Calculated properties

PBEsol predicts that B20 RhSi (P213) has a magnetization M of 0.0 μ_B/atom.
r2SCAN predicts that tetragonal Ca₁₁Si₄O₁₈S (I4/mmm) has a magnetization M of 0.0 μ_B/atom.
r2SCAN predicts that tetragonal Rb₂NbO₃F (I4mm) has a volume of 17 Å³ per atom.
r2SCAN predicts that orthorhombic K₃Lu(BO₃)₂ (Pnnm) has a volume of 14 Å³ per atom.
rev-vdW-DF2 predicts that trigonal PtScTe₄ (P3̄m1) has a ρ of 7.64 g/cc, an energy relative to the most stable decomposition products of 8 meV/atom and a DOS at the Fermi level of 0.34 per eV per atom.
As measured, Li2WO4 (R-3) has a formation enthalpy of -1603.7 kJ/mol (hexagonal, 298 K). r2SCAN predicts that phenacite-type lithium tungstate has a formation energy of -2.4 eV per atom.
r²SCAN+D4 predicts that BiCl3 (P6322) has a smallest separation ΔE_min to the next band for near-edge hole states of 0.89 eV, an effective hole mass m_h* along the direction of smallest mass of 1.17 m₀, a hole effective mass in the heaviest direction of 2.04 m₀, a splitting between the top two valence bands at the VBM of 0.99 eV, a mean effective mass m* of the heavier charge carrier of 1.36 m₀ and a ratio of the larger to the smaller of the average electron and hole effective masses of 2.52.
HSE06 gives orthorhombic CsLi₂As (Pmmn) a calculated bandgap of 1.4 eV.